AgCuAl₃ (space group Cm), uniaxial [100] strain of +0.8%
functional: RPBE+D3
theoretical Eg: 0.00 eV

Hf3SiO8 (space group P2/m)
functional: DFT (PBEsol)
theoretical Eg: 2.81 eV

Ca₄Nb₂O₉ (space group P3̄m1)
functional: DFT (PBE)
theoretical Eg: 3.06 eV

CdHgZn₃S₅ (space group R3m), -2.25% biaxial strain in (112̄0), no Poisson relaxation
functional: DFT (PBEsol)
theoretical Eg: 0.76 eV

diamond (carbon)
functional: GW (G0W0@PBE)
theoretical Eg: 5.46 eV
experimental value: band gap = 5.5 eV (diamond, 298 K)

SnHg₃S₃Te (space group Pmm2)
functional: rev-vdW-DF2
theoretical Eg: 0.00 eV

Al₃InN₄ (space group Cm)
functional: r2SCAN meta-GGA
theoretical Eg: 2.77 eV

PbMgO₂, free-standing 2D crystal
functional: PBE0@PBE
theoretical Eg: 4.01 eV

Sr₂OCl₂ (space group Cmmm)
functional: HSE06@PBE
theoretical Eg: 5.07 eV

ZrCoAs (space group P42/mmc)
functional: RPBE
theoretical Eg: 0.00 eV

HgCl (space group I4/mmm)
functional: HSE06@PBE
theoretical Eg: 3.26 eV
experimental value: band gap = 3.5 eV

rock-salt CaSe (space group Fm-3m)
functional: GW (G0W0@PBE)
theoretical Eg: 3.73 eV
experimental value: band gap = 3.85 eV (NaCl type, single crystal, 2 K, indirect, X conduction band to Gamma valence band)